brownmillerite Sr2In2O5, under uniaxial strain of +1.6% in the [100] direction | TPSS | electron effective mass: 0.29 m_e